First-principles data

According to LDA, a bilayer of α-In2Se3-type Al2Se3 (fourfold side down) sliding from AbBcA BcCaB to AbBcA CaAbC stacking (sites labeled bottom to top, uppercase for anions and lowercase for cations) (remark: not checked against measurements) has a lattice constant a (taken from the isolated layer and kept fixed) of 3.711 angstrom. According to LAK on r²SCAN geometries, rutile GeO2 (P42/mnm) with W on 2.08% of the Ge sites (7.5×10²⁰ cm⁻³) (periodic array of neutral dopants, at the undoped r2SCAN lattice, site symmetry mmm, no spin-orbit coupling) (remark: not checked against measurements; another form is close in energy, and other methods may prefer it) has a computed average energy of the next-to-lowest majority-spin dopant-induced band in the gap, from the valence band edge of 2.81 eV, a computed bottom of the second majority-spin impurity band from the bottom of the gap, above the valence-band edge of 2.81 eV, a computed second-lowest majority-spin in-gap impurity band, top above E_VBM of 2.82 eV, a filled fraction of the second-lowest in-gap impurity band (majority spin) of 98 %, a share on W of the second-lowest majority-spin impurity band in the gap of 70 % and a neighbor-atom character around W of the second-lowest in-gap impurity band in the majority-spin channel of 19 %. According to collision-limit rate theory on ωB97M-V//ωB97X-D3(BJ), the gas-phase formation of ScH₂Cl and AlH₂Cl from ScHCl₂ and AlH₃ via ligand exchange (remark: not checked against measurements; no saddle was found, and the real rate may be far lower; the pair may be trapped as a complex) has a decadic logarithm of an upper limit on the probability that a collision results in reaction at 100 °C in the high-pressure limit of -7.8, a decadic logarithm of an upper limit on the probability that a collision results in reaction at 200 °C in the high-pressure limit of -6.0, a decadic logarithm of an upper limit on the probability that a collision results in reaction at 300 °C in the high-pressure limit of -4.9 and a decadic logarithm of an upper limit on the probability that a collision results in reaction at 400 °C in the high-pressure limit of -4.0. At the harmonic transition-state theory on optB88-vdW//rev-vdW-DF2 level, the conversion of adsorbed Rh(CH₂CHCH₂)₂ and adsorbed oxygen into adsorbed Rh(CH₂CHCH₂)(CH₂CHCH) and adsorbed OH on Rh(100) (remark: the same calculation in rev-vdW-DF2 missed its lab check on barriers) shows a log10 of the forward rate constant in s⁻¹ at 200 °C, per site at unit coverages of 3.5, a log10 of the forward rate constant in s⁻¹ at 300 °C, per site at unit coverages of 5.1, a log10 of the forward rate constant in s⁻¹ at 400 °C, per site at unit coverages of 6.2 and a log10 of the reverse rate constant in s⁻¹ at 300 °C, per site at unit coverages of 2.8. At the r²SCAN with semicore states level, an In atom (bonded to 5 O at 2.09 to 2.28 Å) in amorphous In₂O₃ (quenched structure 7, no defects) (remark: such values missed their lab check, which had only other elements; a learned potential made the glass) shows a ¹¹⁵In NQCC (C_Q) of 415 MHz. At the BEEF-vdW on rev-vdW-DF2 geometries level, an ordered monolayer of the thiol C4H10S (R-SH → RS* + H*, R = butyl, H* on a surface anion) on bare GaN(10-10) (3.04 molecules per nm², 1 per cell) (remark: not checked against measurements) shows a reaction energy per molecule relative to the uncoated surface and gas-phase molecules (negative = favorable) of -2.65 eV. At the r2SCAN level, a Zn atom (neighbours O at 1.84, 1.89 and 1.98 Å; nearest metal In at 3.09 Å; 2.76 Å from the defect) at an O vacancy (charge +2; the missing O was bonded to 2 In and 1 Zn; nearest metals In at 2.3 Å, Zn at 2.6 Å, Zn at 2.8 Å, In at 2.9 Å and Zn at 3.2 Å) in amorphous In-Ga-Zn oxide (In:Ga:Zn = 2:1:2) (remark: such values missed their lab check; a learned potential made the glass) shows a zinc-67 quadrupolar coupling C_Q of 48.2 MHz and a quadrupole asymmetry parameter η of 0.65. At the rev-vdW-DF2 on r²SCAN+rVV10 geometries level, one He atom in a-MgAl₂O₄ (remark: not checked against measurements; a learned potential made the glass) shows a median percolation barrier for permeation through 5 glass cells, each measured from the free gas of 1.65 eV and a migration barrier from the lowest-energy site to the highest saddle point on the most favorable path through the glass, median across 5 simulation cells of 1.33 eV. According to ωB97M-V/SMD//B3LYP-D4, the aqueous oxidation of the Si-Si bond of SiF3-SiF3 (a cluster model of silicon) by H2O2 (3 further explicit waters, etchant at 1 mol/L, multistep oxidation) (remark: this method missed its lab check; in ωB97M-V/SMD it lies below a neighboring minimum, so is no barrier from that side) has a Gibbs free energy of the first transition state (Si-O bond formation) relative to the separated reactants at 25 °C of 1.8 kJ/mol, a Gibbs energy of the second transition state relative to the separated reactants (25 °C) of 1.5 kJ/mol and a Gibbs free energy of TS4 relative to the separated reactants (Si-O formation, H transfer) at 25 °C of -12.9 kJ/mol. At the r2SCAN level, an O atom (neighbours In at 2.12 Å (which has 5 O), In at 2.13 Å (6 O), In at 2.22 Å (4 O), In at 2.52 Å (6 O); 3.56 Å from the defect) at an O vacancy holding one H (charge -1; as H on metal; the missing O was bonded to 3 In; nearest metals In at 1.8 Å, In at 2.2 Å, In at 2.2 Å, In at 2.9 Å and In at 3.6 Å) in amorphous In-Ga-Zn oxide (In:Ga:Zn = 10:1:1) (remark: such values missed their lab check; a learned potential made the glass; it may ionize in a larger cell; metals trap two of the electrons, and in HSE06 such forms are almost never as stable as charge +1) shows a C_Q(¹⁷O) of 1.86 MHz and a quadrupole asymmetry parameter η of 0.52. According to PBEsol on rescaled r²SCAN geometries, the Rh_Cu-H_i pair in Cu (copper) in No. 225 (108-site cell, d_pair = 1.73 Å, 4 host neighbors in common, CN(H–Cu) = 5) (remark: not checked against measurements) has an Eb (positive if bound) of 0.212 eV. According to CCSD(T) with measured sublimation enthalpies and rev-vdW-DF2's formation energy of the solid, the reaction ScCp3(g) + 3 AlH3(N(CH3)3)(g) → Al3Sc(s) + 3 CpH(g) + 3 N(CH3)3(g) + 3 H2(g) has a ΔHr at 298 K of 2.10 eV. According to r2SCAN, Bi at the symmetric Σ17 [001] tilt grain boundary with (530) boundary plane in bcc Mo (Mo substitutional site, 1.9 Å off the boundary plane, 1 solute/0.87 nm²) (remark: this method missed its lab check) has a solute binding energy relative to a substitutional site in bulk Mo, negative if bound of -1.31 eV. At the r²SCAN on r²SCAN+rVV10 geometries level, a surface N atom (bonded to 2 Ta, and to Si of the adsorbate; 1.2 Å above the adsorbate-free surface's top heavy atom) beside reacted SiCl2 (split into ClSi (on N and Ta) and Cl (on Ta)) on distorted form of the adsorbate-free c-TaN(100) surface (surface coverage 0.65 nm⁻²) (remark: the thin slab distorts; the surface is metastable, as it has a lower form; includes a rearrangement of the slab; other products may be lower) shows a ground-state Bader charge of N of -1.80 e and a Bader atomic charge q(N) in the core-hole final state, hole charge counted of -1.49 e. According to DD-r²SCAN, a Li–Hf defect pair (Li_{Al}–Hf_{Al}) in w-aluminum nitride (most stable geometry for each charge state) (remark: not checked against measurements) has an Ω_rel at q = 0 of 10.4 Å^3, a biaxial strain coefficient of the formation energy, (001) plane, tensile strain positive, charge state q = 0 of -330 meV/%, a rate of change of the formation energy with uniaxial-stress tensile strain along [100], q = 0, lowest value over orientations of -128 meV/% and a highest slope of formation energy vs. tensile strain among defect orientations, uniaxial stress along [100], charge 0 of -106 meV/%. According to PBEsol, ZrSi₂ (zirconium disilicide) in No. 63 (C49, cell axes c < a < b, [001] tensile loading with transverse stresses relaxed to zero) (remark: the same calculation in r2SCAN missed its lab check; in r2SCAN an instability sets in before the peak) has an ideal tensile strength (first maximum of the true stress) of 25.9 GPa.